Calculated properties

Q: What does r2SCAN ΔSCF on r2SCAN+rVV10 geometries give for a C atom (in C2H5; bonded to 2 H and C, and to 2 Ru of the surface) of reacted ZnEt2 (split into C2H5Zn (on Ru) and C2H5 (on Ru)) on Ru(0001)-p(2×2)-O (θ = 1/4, hcp sites) (areal coverage of 0.57 per square nanometer) (remark: not checked against measurements; other products may be lower)?
A: The core-level C 1s binding-energy shift (relative to C bonded to 2 H, C and Zn in gaseous ZnEt2, after adding the adsorbate-free surface's work function) is -0.49 eV, the initial-state part of the C 1s shift (relative to C bonded to 2 H, C and Zn in gaseous ZnEt2, after adding the adsorbate-free surface's work function) is 2.44 eV and the final-state (screening) part of the C 1s shift (relative to C bonded to 2 H, C and Zn in gaseous ZnEt2, after adding the adsorbate-free surface's work function) is -2.93 eV.

Task: estimate the PBEsol ΔSCF on r2SCAN+rVV10 geometries result for a C atom (bonded to 3 H and N, and to Rh of the surface) of intact adsorbed Ta(NMe2)5 on adsorbate-free Rh (111) facet (areal coverage of 1.01 per square nanometer) (remark: not checked against measurements; at best metastable, as a reacted form is lower).
Answer: core-level C 1s binding-energy shift (relative to C bonded to 3 H and N in gaseous Ta(NMe2)5, after adding the adsorbate-free surface's work function) -0.20 eV

Q: What does PBEsol ΔSCF on r2SCAN+rVV10 geometries give for a C atom (bonded to H and 2 C; one of 5 alike) of intact adsorbed aniline on hydroxylated α-Al2O3(1-102), with 4.1 terminal OH and 4.1 bridging OH per nm² (coverage 0.82 per nm²) (remark: not checked against measurements)?
A: The core-level C 1s binding-energy shift (relative to C bonded to H and 2 C in gaseous aniline, a mean over 5 such atoms) is -0.28 eV.

Task: estimate the PBEsol ΔSCF on r2SCAN geometries result for an osmium atom occupying a silicon lattice site (OsSi) in 4H-carborundum (P6_3mc) (4H polytype, charge 0, on the Si site with 4 C at 1.89 to 1.90 Å, atom: C with 3 Si at 1.88 Å and 1 Os at 1.99 Å, 2.0 Å from the defect) (remark: such values missed their lab check).
Answer: core-level C 1s binding-energy shift (relative to the same site in the perfect crystal) 0.17 eV and core-level C 1s binding-energy shift (relative to the mean over C's sites in the perfect crystal) 0.20 eV

Q: What does r2SCAN ΔSCF on r2SCAN+rVV10 geometries give for a C atom (bonded to H and 2 C; one of 5 alike) of intact adsorbed aniline on bare bixbyite In2O3(111) (coverage 0.56 per nm²) (remark: not checked against measurements)?
A: The core-level C 1s binding-energy shift (relative to C bonded to H and 2 C in gaseous aniline, a mean over 5 such atoms) is 0.43 eV, the initial-state part of the C 1s shift (relative to C bonded to H and 2 C in gaseous aniline, a mean over 5 such atoms) is 1.68 eV and the final-state (screening) part of the C 1s shift (relative to C bonded to H and 2 C in gaseous aniline, a mean over 5 such atoms) is -1.25 eV.

Task: estimate the r2SCAN ΔSCF on r2SCAN+rVV10 geometries result for a C atom (in CH3In; bonded to 3 H and In) of reacted InMe3 (split into CH3In (on N) and 2 × CH3 (on Si)) on adsorbate-free β-Si3N4(10-10) (areal coverage of 0.76 per square nanometer) (remark: not checked against measurements; other products may be lower).
Answer: core-level C 1s binding-energy shift (relative to C bonded to 3 H and In in gaseous InMe3) 1.46 eV, initial-state part of the C 1s shift (relative to C bonded to 3 H and In in gaseous InMe3) 2.57 eV and final-state (screening) part of the C 1s shift (relative to C bonded to 3 H and In in gaseous InMe3) -1.11 eV

Q: What does RPBE ΔSCF on r2SCAN+rVV10 geometries give for a C atom (bonded to O and Mo; one of 3 alike) of intact adsorbed Mo(CO)6 on clean C54 TiSi2(001) surface (areal coverage of 0.64 per square nanometer) (remark: not checked against measurements; the thin slab distorts; the surface is metastable, as it has a lower form; at best metastable, as a reacted form is lower)?
A: The core-level C 1s binding-energy shift (relative to C bonded to O and Mo in gaseous hexacarbonylmolybdenum, after adding the adsorbate-free surface's work function) is -3.50 eV.

Q: What does PBEsol ΔSCF on r2SCAN+rVV10 geometries give for a C atom (in C12H34N4Zr; bonded to 3 H and N; one of 4 alike) of reacted Zr(NEtMe)4 (turned into C12H34N4Zr (with H2 from the slab, on O)) on a-SiO2 with OH coverage of 4.1 nm⁻² (areal coverage of 0.69 per square nanometer) (remark: not checked against measurements; one small patch, and a learned potential made the glass; the surface is metastable, as it has a lower form; other products may be lower)?
A: The core-level C 1s binding-energy shift (relative to C bonded to 3 H and N in gaseous Zr(NEtMe)4, a mean over 4 such atoms) is 0.67 eV.

Q: What does HSE06 ΔSCF on r2SCAN+rVV10 geometries give for a C atom (in C5H5; bonded to H and 2 C; C-C 1.41 to 1.45 Å; one of 2 alike) of the adsorbed product of the step MgCp2 → Mg(C5H5)* + C5H5* on bare Ge(100), with buckled dimers (p(2×2)) (coverage 0.78 per nm²) (remark: not checked against measurements; the product may have lower forms)?
A: The core-level C 1s binding-energy shift (relative to C bonded to H, 2 C and Mg in gaseous MgCp2) is -0.62 eV.

Task: estimate the PBEsol ΔSCF on r2SCAN+rVV10 geometries result for a C atom (bonded to H and 2 C, and to Mo of the surface; one of 2 alike) of intact adsorbed CpH on bare Mo(110) (coverage 0.89 per nm²) (remark: not checked against measurements).
Answer: core-level C 1s binding-energy shift (relative to C bonded to H and 2 C in gaseous CpH, C-C 1.35 to 1.46 Å, after adding the adsorbate-free surface's work function) -1.14 eV

Q: What does RPBE ΔSCF on r2SCAN+rVV10 geometries give for a C atom (in C11H10Co2O5; bonded to O and Co, and to Ir of the surface; one of 2 alike) of the adsorbed product of the step CCTBA → CO* + C11H10Co2O5* (CCTBA dissociates at its Co-C bond) on adsorbate-free Ir (111) facet (areal coverage of 0.98 per square nanometer) (remark: not checked against measurements; the product may have lower forms)?
A: The core-level C 1s binding-energy shift (relative to C bonded to O and Co in gaseous CCTBA, a mean over 6 such atoms, after adding the adsorbate-free surface's work function) is -2.03 eV.

Q: What does RPBE ΔSCF on r2SCAN+rVV10 geometries give for a C atom (bonded to 2 H and 2 C; one of 2 alike) of intact adsorbed BuPO3H2 on bare Cu(111) (coverage 0.67 per nm²) (remark: not checked against measurements)?
A: The core-level C 1s binding-energy shift (relative to C bonded to 2 H and 2 C in gaseous BuPO3H2, a mean over 2 such atoms, after adding the adsorbate-free surface's work function) is -1.33 eV.

Task: estimate the PBEsol ΔSCF on r2SCAN+rVV10 geometries result for a C atom (bonded to 3 H and C; one of 2 alike) of intact adsorbed iPrOH on clean Si(100)-p(2×2) with buckled dimers (areal coverage of 0.85 per square nanometer) (remark: not checked against measurements).
Answer: core-level C 1s binding-energy shift (relative to C bonded to 3 H and C in gaseous iPrOH, a mean over 2 such atoms) -0.23 eV

Task: estimate the HSE06 ΔSCF on r2SCAN+rVV10 geometries result for a C atom (bonded to 3 C, and to Hf of the surface) of intact adsorbed Ru(EtCp)2 on clean monoclinic HfO2(001) slab (areal coverage of 0.95 per square nanometer) (remark: not checked against measurements; the surface is metastable, as it has a lower form; partly dissociated, with a bond stretched by over 18%; a bond of the surface opens; less sure, as electrons probably drifted into a level that the hole pulls down).
Answer: core-level C 1s binding-energy shift (relative to C bonded to 3 C and Ru in gaseous Ru(EtCp)2) -0.10 eV

Q: What does r2SCAN ΔSCF on HSE06 geometries give for a C atom (bonded to 1 O at 1.44 Å and 3 Si at 1.90 to 1.93 Å; 2.5 Å from the defect's centre; 0.1 Å into the 4H-SiC from the interface) at interstitial H (charge +1; 2.1 Å into the 4H-SiC from the interface) in a stack of SiO2/4H-SiC(1-100) (remark: atoms' shifts narrowly missed their lab check; one small model of the interface)?
A: The core-level C 1s binding-energy shift (relative to the same atom without the defect) is 1.05 eV.

Q: What does RPBE ΔSCF on r2SCAN+rVV10 geometries give for a C atom (bonded to 3 H and Ga) of intact adsorbed GaMe3 on bare cubic TaN(100), distorted (coverage 0.65 per nm²) (remark: not checked against measurements; the thin slab distorts; the surface is metastable, as it has a lower form; the slab is probably too thin, so it may be 0.4 eV off)?
A: The core-level C 1s binding-energy shift (relative to C bonded to 3 H and Ga in gaseous GaMe3, after adding the adsorbate-free surface's work function) is -1.86 eV.

Task: estimate the HSE06 ΔSCF on r2SCAN+rVV10 geometries result for a C atom (bonded to O and Co; one of 2 alike) of intact adsorbed CoCp(CO)2 on hydroxylated monoclinic ZrO2(-111), with 4.5 bridging OH per nm² (coverage 0.75 per nm²) (remark: not checked against measurements; less sure, as electrons probably drifted into a level that the hole pulls down).
Answer: core-level C 1s binding-energy shift (relative to C bonded to O and Co in gaseous CoCp(CO)2) -0.41 eV

Task: estimate the PBEsol ΔSCF on r2SCAN+rVV10 geometries result for a C atom (in C12H9Co2O6; bonded to 3 H and C; one of 3 alike) of reacted dicobalt hexacarbonyl tert-butylacetylene (split into C12H9Co2O6 (on Pt) and H (on Pt)) on adsorbate-free Pt (111) facet (areal coverage of 0.94 per square nanometer) (remark: not checked against measurements; other products may be lower; a charge-transfer final state, so the main line may lie higher).
Answer: core-level C 1s binding-energy shift (relative to C bonded to 3 H and C in gaseous CCTBA, after adding the adsorbate-free surface's work function) -0.97 eV

Q: What does PBEsol ΔSCF on r2SCAN+rVV10 geometries give for a C atom (in C5H5MgO3; bonded to H and 2 C; C-C 1.36 to 1.46 Å) of the adsorbed product of the step O-Mg(C5H5)* + O3 → O-Mg(C5H5O3)* (earlier: MgCp2 binds at O-H and loses Cp as CpH) on hydroxylated MgO(111), with 13.1 bridging OH per nm² (coverage 1.09 per nm²) (remark: not checked against measurements; the product may have lower forms)?
A: The core-level C 1s binding-energy shift (relative to C bonded to H, 2 C and Mg in gaseous MgCp2) is -2.22 eV.

Q: What does PBEsol ΔSCF on r2SCAN+rVV10 geometries give for a C atom (bonded to 2 O and C, and to O of the surface) of intact adsorbed acetic acid on hydroxylated hexagonal La2O3(0001) surface at a coverage of 10.0 OH nm⁻² (areal coverage of 0.83 per square nanometer) (remark: not checked against measurements; one of several forms of this termination; the surface is metastable, as it has a lower form; at best metastable, as a reacted form is lower; a bond of the surface opens; a little less sure, as it converged slowly)?
A: The core-level C 1s binding-energy shift (relative to C bonded to 2 O and C in gaseous AcOH) is -2.68 eV.

Q: What does HSE06 ΔSCF on r2SCAN+rVV10 geometries give for a C atom (bonded to O and Mo; one of 5 alike) of intact adsorbed Mo(CO)6 on clean (10-10)-oriented GaN surface (areal coverage of 1.01 per square nanometer) (remark: not checked against measurements; less sure, as electrons probably drifted into a level that the hole pulls down)?
A: The core-level C 1s binding-energy shift (relative to C bonded to O and Mo in gaseous hexacarbonylmolybdenum) is -1.36 eV.

Task: estimate the RPBE ΔSCF on r2SCAN+rVV10 geometries result for a C atom (in C14H17Ru; bonded to 2 C and Ru, and to Ru of the surface) of reacted Ru(EtCp)2 (split into C14H17Ru (on Al and Ru) and H (on Ru)) on clean (110)-oriented RuAl surface (areal coverage of 1.00 per square nanometer) (remark: not checked against measurements; other products may be lower).
Answer: core-level C 1s binding-energy shift (relative to C bonded to H, 2 C and Ru in gaseous Ru(EtCp)2, the higher in binding energy of 2 such, after adding the adsorbate-free surface's work function) -0.84 eV

Task: estimate the PBEsol ΔSCF on r2SCAN+rVV10 geometries result for a C atom (bonded to 3 H and Si; one of 3 alike) of intact adsorbed SiMe3(OH) on clean CoSi2(111) with the surface stacking sequence Si/Co/Si (areal coverage of 0.91 per square nanometer) (remark: not checked against measurements; the hole is probably overscreened in this small cell).
Answer: core-level C 1s binding-energy shift (relative to C bonded to 3 H and Si in gaseous SiMe3(OH), after adding the adsorbate-free surface's work function) -0.09 eV

Task: estimate the HSE06 ΔSCF on r2SCAN+rVV10 geometries result for a C atom (in C3H9Si; bonded to 3 H and Si; one of 3 alike) of reacted SiMe3Cl (split into C3H9FSi (with F from the slab, with no bond to the surface) and Cl (on Zn)) on fluorinated wurtzite ZnO(0001), with 5.6 bridging F per nm² (areal coverage of 0.92 per square nanometer) (remark: not checked against measurements; the slab has an unscreened polarization field; other products may be lower).
Answer: core-level C 1s binding-energy shift (relative to C bonded to 3 H and Si in gaseous SiMe3Cl) -0.20 eV

Task: estimate the PBEsol ΔSCF on r2SCAN+rVV10 geometries result for a C atom (bonded to 3 H and N; one of 8 alike) of intact adsorbed Zr(NMe2)4 on amorphous InGaZnO4 with 6.9 OH per nm² (coverage 0.86 per nm²) (remark: not checked against measurements; one small patch, and a learned potential made the glass; the surface is metastable, as it has a lower form; at best metastable, as a reacted form is lower).
Answer: core-level C 1s binding-energy shift (relative to C bonded to 3 H and N in gaseous Zr(NMe2)4, a mean over 8 such atoms) -0.37 eV

Q: What does r2SCAN ΔSCF give for C on O's site next to Sn on Ga's site in beta-Ga2O3 (C2/m) (charge +1, on the O site with 3 Ga at 1.84 to 1.94 Å and the Ga site with 6 O at 1.94 to 2.07 Å, atom: C with 1 O at 1.58 Å, 2 Ga at 1.94 Å and 1 Sn at 2.09 Å, part of the defect) (remark: such values missed their lab check; less sure, as charge may have moved towards the hole)?
A: The core-level C 1s binding-energy shift (relative to interstitial C at charge +4) is -7.65 eV and the final-state (screening) part of the C 1s shift (relative to interstitial C at charge +4) is -0.97 eV.

Q: What does PBEsol ΔSCF on r2SCAN+rVV10 geometries give for a C atom (in C2H6Al; bonded to 3 H and Al; C-Al 1.99 Å) of the adsorbed product of the step O-H* + AlMe3 → O-AlMe2* + CH4 on bixbyite-phase Y2O3(111) after hydroxylation, with 3.1 OH/nm² in bridging positions (areal coverage of 0.52 per square nanometer) (remark: not checked against measurements; the product may have lower forms)?
A: The core-level C 1s binding-energy shift (relative to C bonded to 3 H and Al in gaseous AlMe3) is -1.97 eV.

Task: estimate the r2SCAN ΔSCF on r2SCAN+rVV10 geometries result for a C atom (bonded to 2 O and C) of intact adsorbed acetic acid on bare Cu2O(111) (coverage 0.81 per nm²) (remark: not checked against measurements; another termination may be more stable; the surface is metastable, as it has a lower form; includes a rearrangement of the slab; less sure, as electrons probably drifted into a level that the hole pulls down).
Answer: core-level C 1s binding-energy shift (relative to C bonded to 2 O and C in gaseous AcOH) -1.86 eV and final-state (screening) part of the C 1s shift (relative to C bonded to 2 O and C in gaseous AcOH) -3.32 eV

Q: What does PBEsol ΔSCF on r2SCAN geometries give for Mn on C's site in C (Fd-3m) (charge -1, atom: C with 3 C at 1.51 Å and 1 Mn at 1.74 Å, 1.7 Å from the defect) (remark: such values missed their lab check; one k-point can split like atoms by about 0.3 eV)?
A: The core-level C 1s binding-energy shift (relative to the perfect crystal) is -2.73 eV.